ScIr2In in P4/mmm, Ag substituting for Ir, 1 in 16 by r2SCAN+SOC (remark: doubtful: it includes the strain energy of another functional's geometry) -> ΔE_sub 1.1 eV
BaAl in R-3m, Ga substituting for Al, 1 in 14 by r2SCAN -> ΔE_sub -0.5 eV
Cd₇SnS₂Se₆ in Cm, No. 8, neutral cadmium vacancy (site 6 of 7), 32-atom cell, from the pure elements by SOGGA11 (remark: doubtful: it includes the strain energy of another functional's geometry) -> formation energy E_f 1.6 eV
Na₂BaMgP₂O₈ in P-3, No. 147, nitrogen dopant on an oxygen site (5-fold site), 1 in 24 by PBEsol -> total magnetization of the cell 1 μB, highest spin magnetic moment among all atomic sites 0.500 μB
SrRuIrGa₂ in I-4m2, No. 119 by r2SCAN+SOC -> calculated bandgap energy 0.0 eV
TiTaNbRh(110) surface in P4mm, No. 99, 6.7 Å film by PBEsol -> surface energy γ 2.5 J m-2
TlI-type thallium monobromide, freestanding sheet, 1 layer by TM -> electron affinity (EA) 2.1 eV
Ge8SSe7 in Pm, Br substituting for Se (site 3 of 5), 1 in 14 by PET-OMAD-S (machine-learned potential) (remark: doubtful: it includes the strain energy of another functional's geometry) -> ΔE_sub 0.0 eV
Hf₂CuGe₂(100) surface in C2/m, No. 12, 8.9 Å film by PET-MAD-S 1.6 (machine-learned potential) -> surface energy γ 1.9 J m-2
Y2Pd6B in R-3m, (0001) surface, 13.9 Å film by r2SCAN -> density of states within about 0.2 eV of the Fermi energy 0.458 states/eV per atom
ordered Cd₀.₆₂₅Hg₀.₂₅Zn₀.₁₂₅S in P1, No. 1, neutral antisite mercury on the cadmium sublattice (site 3 of 5), 32-atom cell by HSE06 -> average nearest-neighbor outward relaxation at the defect site 0.014 Å, largest displacement of a host atom 0.024 Å
Ti₂NbRu₃ in P4/mmm, No. 123 by MACE-MPA-0 (machine-learned potential) -> Hill shear modulus 72.98 GPa, isotropic Young's modulus in the Voigt–Reuss–Hill (VRH) scheme 196.9 GPa, C11 366.3 GPa, C12 130.5 GPa, C13 162.9 GPa, C33 312.8 GPa